Simulation summary

DFT-HSE06 run on Al3Ta (Fm-3m, #225) finished: formation energy = 0.29 eV/atom; vs experiment: Al3Ta (I4/mmm): formation enthalpy -26.1 kcal/mol, or -0.283 eV/atom (298 K)
DFT-HSE06 run on ordered KTa0.75Nb0.25O3 (Im-3m, #229), +2% biaxial strain parallel to (111) finished: lattice constant a = 8.040 Å, density = 6.294 g/cm³, mean distance to the nearest neighbour = 2.169 Å, shortest distance from O to its first shell of neighbours = 2.008 Å, longest distance from O to its first shell of neighbours = 2.012 Å, strain normal to the (111) plane = -1.482 %